{"compound": "strontium metasilicate", "space_group": "Pm-3m, #221", "system": "Hf substituting for Sr, 1/8 substitution", "method": "hybrid DFT (HSE06)", "remark": "doubtful: the moment doesn't fit the electron count, so bands are partly filled on this k-mesh", "calculated largest energy gap near the Fermi level [eV]": 2.896, "calculated E_gap (HOMO-LUMO) [eV]": 0.000, "total spin moment m_s of the cell [Bohr magnetons]": 1, "largest on-site spin moment [Bohr magnetons]": 0.045}
{"compound": "Al3 Fe2 Ir1(110) surface", "space_group": "P4/mmm, #123", "system": "6.2 Å thick layer", "method": "MACE-MPA-0 (machine-learned potential)", "surface energy [J/m2]": 1.9}
{"compound": "Pd1 Pt2 Si4", "space_group": "R-3m, #166", "system": "neutral Si interstitial, 28-atom supercell", "method": "DFT (r2SCAN)", "mean density of states in a window of roughly ±0.4 eV centred on E_F [states/eV per atom]": 0.269}
{"compound": "Co1 Mn1 Mo2 V2", "space_group": "C2/m, #12", "method": "DFT (r2SCAN)", "remark": "doubtful: the reference from which the result counts may be unsound", "formation enthalpy [eV per atom]": 0.1}
{"compound": "ordered MgSe0.5S2.5", "space_group": "C2/c, #15", "method": "revTPSS", "calculated E_g [eV]": 0.0}
{"compound": "Al1 Ti3 V2", "space_group": "Cmmm, #65", "method": "hybrid DFT (HSE06)", "remark": "doubtful: it relaxed to a cell whose proportions differ from the given one's by over 8%", "calculated E_g [eV]": 0.0}
{"compound": "Au2 In2 La1(100) surface", "space_group": "I4/mmm, #139", "system": "8.7 Å thick layer", "method": "SOGGA", "E_vac − E_F [eV]": 4.0}
{"compound": "Mo1 W5", "space_group": "P4/mmm, #123", "method": "hybrid DFT (HSE06)", "remark": "doubtful: it includes the strain energy of another functional's geometry", "formation enthalpy [eV per atom]": 0.0}
{"compound": "Si1 Te3 Y1", "space_group": "P-31m, #162", "system": "2D form, 1L", "method": "rVV10", "m_e* [m0]": 0.39}
{"compound": "La1 Pd1 Zn1", "space_group": "Pnma, #62", "method": "DFT (r2SCAN)", "unit-cell edge length a [angstrom]": 7.192, "b-axis length [angstrom]": 4.428, "unit-cell edge length c [angstrom]": 8.116, "D_calc [g/cc]": 7.986, "⟨d_NN⟩ [angstrom]": 2.784, "average distance from Zn to its 4 nearest neighbors [angstrom]": 2.726}
{"compound": "antimony triselenide", "space_group": "P21/m, #11", "method": "hybrid DFT (HSE06)", "unit-cell edge length a [angstrom]": 6.924, "b-axis length [angstrom]": 4.007, "unit-cell edge length c [angstrom]": 10.88, "D_calc [g/cc]": 5.327, "⟨d_NN⟩ [angstrom]": 2.674, "interaxial angle β in the conventional cell [deg]": 97.19, "measured": "Sb2Se3 (orthorhombic, Pnma): density = 5.81 g/cm³ (298 K)"}
{"compound": "silver(I) dichromate", "space_group": "P-1, #2", "method": "hybrid DFT (HSE06)", "calculated largest energy gap near the Fermi level [eV]": 2.466, "calculated E_gap (HOMO-LUMO) [eV]": 2.466}
{"compound": "Ag3 Pt1(11-20) surface", "space_group": "R-3m, #166", "system": "8.4 Å thick layer", "method": "DFT-PBEsol", "calculated E_g [eV]": 0.0}
{"compound": "H2 K2 S1 Se1", "space_group": "P-1, #2", "method": "DFT (r2SCAN)", "m_e* [m0]": 0.40}
{"compound": "Ga2 Mg6 Sr1", "space_group": "P4/mmm, #123", "system": "neutral vacancy on the Mg sublattice (site 3 of 3), 36-atom supercell", "method": "DFT (r2SCAN)", "average outward movement of the atoms coordinating the defect site [angstrom]": -0.037, "largest host-atom relaxation distance [angstrom]": 0.099}
{"compound": "Co1 Ge1 Mo1(001) surface", "space_group": "Pnma, #62", "system": "3.5 Å thick layer", "method": "DFT (r2SCAN)", "E_vac − E_F [eV]": 4.5}
{"compound": "Pb1 Pd2 Sc2", "space_group": "P4/mbm, #127", "method": "DFT-PBEsol", "mean density of states in a window of roughly ±0.4 eV centred on E_F [states/eV per atom]": 0.548}
{"compound": "MgHfAs2", "system": "(11-20) film, about 8 Å thick (on the ordered crystal's own axes), with P for the outermost As", "method": "hybrid DFT (HSE06)", "ionization energy [eV]": 4.4}
{"compound": "SrPdSb", "space_group": "P-6m2", "system": "(11-20) surface, 9.1 Å film", "method": "hybrid DFT (HSE06)", "mean density of states in a window of roughly ±0.2 eV centred on E_F [states/eV per atom]": 0.566}
{"compound": "PdNi4Cu4", "space_group": "I4/mmm", "system": "(110) surface, 10.7 Å film", "method": "hybrid DFT (HSE06)", "calculated E_g [eV]": 0.0}
{"compound": "I", "space_group": "P2/c", "system": "neutral Xe interstitial, 32-atom cell", "method": "DD-RSH-CAM", "calculated largest energy gap near the Fermi level [eV]": 0.990, "calculated E_gap (HOMO-LUMO) [eV]": 0.990, "measured": "undoped I (Cmce): band gap = 1.3 eV"}
{"compound": "O4 Rb2 Zn3", "space_group": "C2/c, #15", "system": "neutral Zn interstitial, 36-atom simulation cell, with respect to the elemental phases", "method": "DFT-PBEsol", "E_form [eV]": 2.8}
{"compound": "hexagonal lithium peroxide", "space_group": "P63/mmc, #194", "system": "Cr substituting for Li (site 1 of 2), 1/36 substitution", "method": "hybrid DFT (HSE06)", "calculated E_gap (HOMO-LUMO) [eV]": 0.287, "total spin moment m_s of the cell [Bohr magnetons]": 3, "largest on-site spin moment [Bohr magnetons]": 2.417}
{"compound": "Al1 Ba1 Sr1 Zn1(11-20) surface", "space_group": "R3m, #160", "system": "4.5 Å thick layer", "method": "DFT (LDA)", "remark": "doubtful: it includes the strain energy of another functional's geometry", "surface energy [J/m2]": 0.6}